Simulation summary

oxygen interstitial at the 40.5° asymmetric Σ23 grain boundary (5 -14 3)/(-5 -13 6) in body-centered cubic molybdenum, position 1 in the MLIP stability order of 86 sites (most stable = 1), coverage of 0.66 solute atoms per nm²
functional: LAK + Landauer transport
remark: the same calculation in r2SCAN missed its lab check on pure metals' clean boundaries
ΔγGB (specific resistance change from the clean GB): 0.035 fΩ m²
RA product: 1.01 fΩ m²
mean electron reflectivity seen from the (5 -14 3) grain: 54.6 %
mean electron reflectivity seen from the (-5 -13 6) grain: 53.9 %
specific Landauer conductance (per unit area): 0.5365 ×10¹⁵ S/m²

Co impurity in a Σ7 [-111](321) symmetric tilt boundary of BCC W, taking the place of tungsten atoms, 1.06 solute atoms per square nanometre
functional: PBEsol + Landauer transport
remark: the same calculation in r2SCAN missed its lab check on pure metals' clean boundaries; what a magnetic solute adds depends strongly on the functional; the functionals differ on the solute's moment; may not be converged; its magnetic state is unsure
ΔγGB (specific resistance change from the clean GB): 0.050 fΩ m²
RA product: 1.16 fΩ m²
average reflection probability R: 51.4 %
specific Landauer conductance (per unit area): 0.4442 ×10¹⁵ S/m²

Mn at the Σ7(321)[-111] symmetric tilt GB in fcc Rh, taking the place of rhodium atoms, 3.7 solute atoms per square nanometre
functional: LDA + Landauer transport
remark: the same calculation in r2SCAN missed its lab check on pure metals' clean boundaries; what a magnetic solute adds depends strongly on the functional; may not be converged
ΔγGB (specific resistance change from the clean GB): 0.098 fΩ m²
RA product: 0.603 fΩ m²
average reflection probability R: 58.1 %
specific Landauer conductance (per unit area): 0.9630 ×10¹⁵ S/m²

H at the asymmetric 35.4° grain boundary (1 -4 1)/(-11 -4 5) (Σ27) in L12 Al3Sc, lowest-energy configuration from the search, coverage 1.88 nm⁻²
functional: PBEsol + Landauer transport
remark: the same calculation in r2SCAN missed its lab check on pure metals' clean boundaries
ΔγGB (specific resistance change from the clean GB): -0.016 fΩ m²
RA product: 1.73 fΩ m²
mean electron reflectivity seen from the (1 -4 1) grain: 50.3 %
mean electron reflectivity seen from the (-11 -4 5) grain: 49.3 %
specific Landauer conductance (per unit area): 0.2881 ×10¹⁵ S/m²

Mo-decorated (10-12)[1-210] symmetric tilt grain boundary in hcp Ru, taking the place of ruthenium atoms, 2.92 solute atoms per square nanometre
functional: LAK + Landauer transport
remark: the same calculation in r2SCAN missed its lab check on pure metals' clean boundaries; may not be converged
ΔγGB (specific resistance change from the clean GB): -0.006 fΩ m²
RA product: 0.544 fΩ m²
average reflection probability R: 48.7 %
specific Landauer conductance (per unit area): 0.8950 ×10¹⁵ S/m²

Zn in the Σ = 5 (210) symmetric tilt boundary of fcc Ir, tilt axis [001], taking the place of iridium atoms, 1.21 solute atoms per square nanometre
functional: PBEsol + spin-orbit coupling + Landauer transport
remark: the same calculation in r2SCAN missed its lab check on pure metals' clean boundaries; may not be converged
ΔγGB (specific resistance change from the clean GB): 0.107 fΩ m²
RA product: 0.603 fΩ m²
average reflection probability R: 54.1 %
specific Landauer conductance (per unit area): 0.8971 ×10¹⁵ S/m²

substitutional Ru on Co sites at the Σ11 (113)[1-10] STGB in fluorite CoSi2, solute coverage 2.13 atoms/nm²
functional: LAK + Landauer transport
remark: the same calculation in r2SCAN missed its lab check on pure metals' clean boundaries; may not be converged
ΔγGB (specific resistance change from the clean GB): -0.39 fΩ m²
RA product: 1.67 fΩ m²
average reflection probability R: 57.1 %
specific Landauer conductance (per unit area): 0.3418 ×10¹⁵ S/m²

Ti at the Σ3 (112)[1-10] symmetric tilt grain boundary in fcc Cu, substituting for Cu, 1.6 solute atoms per nm²
functional: r2SCAN + Landauer transport
remark: this method missed its lab check on pure metals' clean boundaries; may not be converged
ΔγGB (specific resistance change from the clean GB): 0.287 fΩ m²
RA product: 0.392 fΩ m²
average reflection probability R: 30.6 %
specific Landauer conductance (per unit area): 0.7816 ×10¹⁵ S/m²

cobalt replacing nickel at a Σ5 (310)[001] symmetrical tilt boundary in CsCl-structured NiAl, solute coverage 1.29 atoms/nm²
functional: PBEsol + Landauer transport
remark: the same calculation in r2SCAN missed its lab check on pure metals' clean boundaries; the solute hardly binds there; the solute's site lies off the boundary plane; what a magnetic solute adds depends strongly on the functional; the functionals differ on the solute's moment; may not be converged; its magnetic state is unsure
ΔγGB (specific resistance change from the clean GB): 0.054 fΩ m²
RA product: 0.611 fΩ m²
average reflection probability R: 38.1 %
specific Landauer conductance (per unit area): 0.6235 ×10¹⁵ S/m²

interstitial F at the (211) twin boundary in θ-CuAl2, solute coverage 1.36 atoms/nm²
functional: PBEsol + Landauer transport
remark: the same calculation in r2SCAN missed its lab check on pure metals' clean boundaries; may include another fault beside the boundary; may not be converged
ΔγGB (specific resistance change from the clean GB): 0.049 fΩ m²
RA product: 0.916 fΩ m²
average reflection probability R: 47.5 %
specific Landauer conductance (per unit area): 0.5182 ×10¹⁵ S/m²

S_Si substitutional defect at the (101) twin boundary of MnP-type NiSi, solute coverage 1.98 atoms/nm²
functional: r2SCAN + Landauer transport
remark: this method missed its lab check on pure metals' clean boundaries; a lower structure may exist; may not be converged
ΔγGB (specific resistance change from the clean GB): -0.16 fΩ m²
RA product: 1.52 fΩ m²
average reflection probability R: 48.7 %
specific Landauer conductance (per unit area): 0.3206 ×10¹⁵ S/m²

sulfur replacing ruthenium at a Σ5 (310)[001] symmetrical tilt boundary in CsCl-structured RuAl, solute coverage 3.55 atoms/nm²
functional: PBEsol + Landauer transport
remark: the same calculation in r2SCAN missed its lab check on pure metals' clean boundaries; the solute changed the boundary's structure; may not be converged
ΔγGB (specific resistance change from the clean GB): 0.080 fΩ m²
RA product: 2.33 fΩ m²
average reflection probability R: 75.3 %
specific Landauer conductance (per unit area): 0.3240 ×10¹⁵ S/m²